Within DFT (LDA), CoYSrO4 in Cmmm (Amm2-type order, 67% pairs of dissimilar atoms) (remark: doubtful: it includes the strain energy of another functional's geometry) is found to have an E − E(I4mm ordering) of 16.74 meV/atom. Within PBE+D3(BJ), BiSr4Sb in Cmmm is found to have an E − E(I4mm ordering) of 0.298 meV/atom. InScYN3 in Cmmm was studied in DFT-PBE, where its E − E(I4mm ordering) equals 13.58 meV/atom. Within rev-vdW-DF2, SnHfPb2O6 in P4mm (P4mm-type order, 33% pairs of dissimilar atoms) is found to have an E − E(I4mm ordering) of 10.14 meV/atom. Ti2PbSrO6 in P4mm (P4mm-type order, 67% pairs of dissimilar atoms) was studied in DFT-PBEsol, where its E − E(I4mm ordering) equals 0.757 meV/atom. Within DFT-r2SCAN, WRuO5 in P4/nmm (remark: doubtful: it includes the strain energy of another functional's geometry) is found to have an E − E(I4mm ordering) of -44.30 meV/atom. CuLaSrO4 in Cmmm was studied in rSCAN (remark: doubtful: it includes the strain energy of another functional's geometry), where its E − E(I4mm ordering) equals -2.371 meV/atom. BaSrTi2O6 in P4/mmm (P4/mmm order with 33% unlike pairs) was studied in PET-OMat-S (machine-learned potential) (remark: doubtful: the cells may differ in a second way, such as a distortion that only some of them made, so their differences needn't come from the stated change), where its E − E(I4mm ordering) equals -1.311 meV/atom. Within DFT-PBEsol, YSc2In2N5 in I4/mmm is found to have an E − E(I4mm ordering) of -9.498 meV/atom. Within RPBE, Ca4PSbO in Amm2 (Amm2-type order, 67% pairs of dissimilar atoms) (remark: doubtful: it includes the strain energy of another functional's geometry) is found to have an E − E(I4mm ordering) of 16.24 meV/atom. ordered Ba0.5Ca0.5HfO3 in P4mm (P4mm-type order, 33% pairs of dissimilar atoms) was studied in DFT (LDA), where its E − E(I4mm ordering) equals 14.38 meV/atom. Within MACE-MPA-0 (machine-learned potential), AuLi2KO2 in Imm2 is found to have an E − E(I4mm ordering) of 255.2 meV/atom. Pb2ZrSnO6 in P4mm (P4mm order with 33% unlike pairs) was studied in DFT-HSE06 (remark: doubtful: it includes the strain energy of another functional's geometry), where its E − E(I4mm ordering) equals 14.22 meV/atom. CuGdLaO4 in Cmcm was studied in DFT-r2SCAN (remark: doubtful: it includes the strain energy of another functional's geometry), where its E − E(I4mm ordering) equals 4.778 meV/atom. In4SbBi3 in Pmma (Pmma-type order, 50% pairs of dissimilar atoms) was studied in PET-OMAD-S (machine-learned potential), where its E − E(I4mm ordering) equals -0.288 meV/atom. Within PET-OMAD-S (machine-learned potential), Pb2ZrTiO6 in P4mm (P4mm order with 67% unlike pairs) is found to have an E − E(I4mm ordering) of -7.008 meV/atom.